Simulation summary

rhombohedral AlMoO3 (No. 148)
functional: r²SCAN+U
density: 5.59 g/cm³

Li2MnH4 (Fd-3m)
functional: r²SCAN
largest atomic moment: 3.42 μB
magnetisation: 0.00 T
lead of parallel spins over the best other order: -288 meV per magnetic atom

tetragonal rubidium tetrafluoroaurate (No. 140)
functional: PBE
density: 4.79 g/cm³
energy above competing phases: -121 meV/atom
cohesive energy: 3.21 eV/atom
experimental value: density 5.25 g/cm³ (KBrF4 type, powder, X-ray density)

tetragonal RbMn2PTe (No. 107)
functional: a study of an altermagnet's splitting in HSE06 (with r²SCAN's k-mesh correction)
mean altermagnetic splitting in HSE06: 0.349 eV

triclinic KNaB2S4 (No. 2)
functional: r²SCAN+rVV10
volume: 20.0 Å³ per atom

hexagonal Ni3GeTe2 (No. 194)
functional: PBE
formation energy: -0.26 eV per atom

orthorhombic SrCu5Ge3 (No. 63)
functional: r²SCAN
density: 7.01 g/cm³
energy above competing phases: 42 meV/atom
cohesive energy: 3.85 eV/atom
states at Fermi level: 0.38 per eV per atom

hexagonal GdCo3B2 (No. 191)
functional: r²SCAN
magnetic moment: 1.17 μB per atom
experimental value: saturation moment per atom 1.07 μB

orthorhombic Rb2LiAs (No. 63)
functional: HSE06
calculated least direct gap: 1.37 eV

cubic NiSiS (No. 198)
functional: PBE
density: 4.65 g/cm³
energy above competing phases: 208 meV/atom
cohesive energy: 4.53 eV/atom

MgNiCuIn (F-43m)
functional: r²SCAN
volume: 14.9 Å³ per atom

elpasolite Rb2NaAlF6 (Fm-3m)
functional: r²SCAN0
formation energy: -3.54 eV per atom

CuCrSe2 (P-3m1)
functional: r²SCAN+rVV10
magnetic moment: 0.75 μB per atom

hexagonal BaW2O7 (No. 187)
functional: HSE06
calculated least direct gap: 6.14 eV
density: 3.40 g/cm³
energy above competing phases: 66 meV/atom

NaSrTlSn (F-43m)
functional: r²SCAN
magnetic moment: 0.00 μB per atom

monoclinic Ca2PtRhO6 (No. 12)
functional: r²SCAN
density: 7.00 g/cm³
energy above competing phases: 0 meV/atom
cohesive energy: 5.09 eV/atom